Calculated properties

the gas-phase dissociation SiHFCl⁺ → SiFCl⁺ + H by ωB97M-V//ωB97X-D3(BJ) (remark: not checked against measurements) -> E_diss at 0 K 3.91 eV